Simulation summary

* 180° wall with an (010) wall plane in the polar o-phase (Pca2_1) of ZrO$_2$, with the tetragonal pattern reversed and the polar layers shifted by half a cell, strained across the polar axis by +3% along a and 0% along b: LDA on r²SCAN+rVV10 geometries (remark: not checked against measurements) σ$_{DW}$ 298.5 mJ/m², wall-migration barrier for the entire wall advancing one step, each O staying in its own cation tetrahedron 383.4 mJ/m²